DFT results

monoclinic K5Ti3O6F5 (P2_1, No. 4) by r2SCAN+rVV10 -> algebraically smallest principal piezoelectric strain constant under a polar-axis field -5.0 pC/N, k²_max (thickness-shear mode) 80.2 %, largest thin-film transverse piezoelectric coefficient e31,f 5.34 C/m², max. harvester FoM e31,f²/ε 64.1 GPa
LiBe2BS4 (Pmn21) by r²SCAN -> algebraically smallest principal piezoelectric strain constant under a polar-axis field -0.2 pC/N, k²_max (thickness-shear mode) 0.1 %, largest thin-film transverse piezoelectric coefficient e31,f 0.08 C/m², max. harvester FoM e31,f²/ε 0.1 GPa
orthorhombic Li2MgCl4 (Cmc2_1, No. 36) by GGA-PBEsol -> algebraically smallest principal piezoelectric strain constant under a polar-axis field -16.0 pC/N, k²_max (thickness-shear mode) 17.2 %, largest thin-film transverse piezoelectric coefficient e31,f 0.31 C/m², max. harvester FoM e31,f²/ε 2.0 GPa
tetragonal NbVO5 (P4, No. 75) by r²SCAN -> algebraically smallest principal piezoelectric strain constant under a polar-axis field -3.7 pC/N, max. piezoelectric shear coefficient d_shear 19.5 pC/N, k²_max (thickness-shear mode) 8.6 %
trigonal DyGeBO5 (P3_1, No. 144) by GGA-PBEsol -> algebraically smallest principal piezoelectric strain constant under a polar-axis field -0.3 pC/N, k²_max (thickness-shear mode) 3.1 %, largest thin-film transverse piezoelectric coefficient e31,f 0.68 C/m², max. harvester FoM e31,f²/ε 4.6 GPa
ZrTiO4 (Pca21) by LDA -> algebraically smallest principal piezoelectric strain constant under a polar-axis field -1.7 pC/N, k²_max (thickness-shear mode) 1.3 %, largest thin-film transverse piezoelectric coefficient e31,f 0.92 C/m², max. harvester FoM e31,f²/ε 2.1 GPa
rhombohedral LiGeBr3 (R3c, No. 161) by r²SCAN -> algebraically smallest principal piezoelectric strain constant under a polar-axis field 10.5 pC/N, k²_max (thickness-shear mode) 20.1 %, largest thin-film transverse piezoelectric coefficient e31,f 0.28 C/m², max. harvester FoM e31,f²/ε 1.0 GPa
orthorhombic K2GeO3 (potassium metagermanate) (Cmc2_1, No. 36) by GGA-PBEsol -> algebraically smallest principal piezoelectric strain constant under a polar-axis field -3.8 pC/N, k²_max (thickness-shear mode) 2.1 %, largest thin-film transverse piezoelectric coefficient e31,f 0.22 C/m², max. harvester FoM e31,f²/ε 0.8 GPa
SrAcAlO4 (I4mm) by GGA-PBEsol -> algebraically smallest principal piezoelectric strain constant under a polar-axis field -5.3 pC/N, k²_max (thickness-shear mode) 6.9 %, largest thin-film transverse piezoelectric coefficient e31,f 1.19 C/m², max. harvester FoM e31,f²/ε 8.4 GPa
BaTi2O5 (C2) by r²SCAN -> algebraically smallest principal piezoelectric strain constant under a polar-axis field -4.5 pC/N, k²_max (thickness-shear mode) 2.3 %, largest thin-film transverse piezoelectric coefficient e31,f 0.66 C/m², max. harvester FoM e31,f²/ε 1.7 GPa
CeZr2O6 (Pca21) by r²SCAN -> algebraically smallest principal piezoelectric strain constant under a polar-axis field 0.7 pC/N, k²_max (thickness-shear mode) 3.8 %, largest thin-film transverse piezoelectric coefficient e31,f 2.41 C/m², max. harvester FoM e31,f²/ε 19.2 GPa
orthorhombic LiBF4 (lithium borofluoride) (Pmn2_1, No. 31) by GGA-PBEsol -> algebraically smallest principal piezoelectric strain constant under a polar-axis field -7.3 pC/N, k²_max (thickness-shear mode) 5.2 %, largest thin-film transverse piezoelectric coefficient e31,f 0.33 C/m², max. harvester FoM e31,f²/ε 1.9 GPa
orthorhombic KHoTi2O6 (Pmc2_1, No. 26) by GGA-PBEsol -> algebraically smallest principal piezoelectric strain constant under a polar-axis field -5.1 pC/N, k²_max (thickness-shear mode) 33.4 %, largest thin-film transverse piezoelectric coefficient e31,f 3.15 C/m², max. harvester FoM e31,f²/ε 18.2 GPa
trigonal CsPbClF2 (P3m1, No. 156) by GGA-PBEsol -> algebraically smallest principal piezoelectric strain constant under a polar-axis field -1.3 pC/N, k²_max (thickness-shear mode) 11.5 %, largest thin-film transverse piezoelectric coefficient e31,f 0.55 C/m², max. harvester FoM e31,f²/ε 2.2 GPa
Na3Li4Zn3Cl13 (P63) by r²SCAN -> algebraically smallest principal piezoelectric strain constant under a polar-axis field -5.0 pC/N, k²_max (thickness-shear mode) 4.0 %, largest thin-film transverse piezoelectric coefficient e31,f 0.18 C/m², max. harvester FoM e31,f²/ε 0.7 GPa
orthorhombic Na2SO4·H2O (Pmn2_1, No. 31) by GGA-PBEsol -> algebraically smallest principal piezoelectric strain constant under a polar-axis field -4.3 pC/N, k²_max (thickness-shear mode) 3.5 %, largest thin-film transverse piezoelectric coefficient e31,f 0.28 C/m², max. harvester FoM e31,f²/ε 1.5 GPa
trigonal KTiO(BO3) (P3, No. 143) by r²SCAN -> algebraically smallest principal piezoelectric strain constant under a polar-axis field -7.0 pC/N, k²_max (thickness-shear mode) 25.7 %, largest thin-film transverse piezoelectric coefficient e31,f 1.05 C/m², max. harvester FoM e31,f²/ε 10.8 GPa
orthorhombic Zn(OH)F (zinc hydroxide fluoride) (Pmn2_1, No. 31) by r²SCAN -> algebraically smallest principal piezoelectric strain constant under a polar-axis field -6.9 pC/N, k²_max (thickness-shear mode) 8.5 %, largest thin-film transverse piezoelectric coefficient e31,f 0.84 C/m², max. harvester FoM e31,f²/ε 7.8 GPa
trigonal RbZn2Cl5 (P31m, No. 157) by r²SCAN -> algebraically smallest principal piezoelectric strain constant under a polar-axis field -0.9 pC/N, k²_max (thickness-shear mode) 4.4 %, largest thin-film transverse piezoelectric coefficient e31,f 0.06 C/m², max. harvester FoM e31,f²/ε 0.0 GPa
orthorhombic BiScMoO6 (Pca2_1, No. 29) by r²SCAN -> algebraically smallest principal piezoelectric strain constant under a polar-axis field 0.3 pC/N, k²_max (thickness-shear mode) 12.6 %, largest thin-film transverse piezoelectric coefficient e31,f 1.09 C/m², max. harvester FoM e31,f²/ε 5.9 GPa
monoclinic BaGeP2S6 (P2_1, No. 4) by r²SCAN -> algebraically smallest principal piezoelectric strain constant under a polar-axis field -7.6 pC/N, k²_max (thickness-shear mode) 3.9 %, largest thin-film transverse piezoelectric coefficient e31,f 0.27 C/m², max. harvester FoM e31,f²/ε 0.7 GPa
orthorhombic CaTa2O6 (calcium metatantalate) (Pmc2_1, No. 26) by GGA-PBEsol -> algebraically smallest principal piezoelectric strain constant under a polar-axis field -5.1 pC/N, k²_max (thickness-shear mode) 21.4 %, largest thin-film transverse piezoelectric coefficient e31,f 2.56 C/m², max. harvester FoM e31,f²/ε 14.0 GPa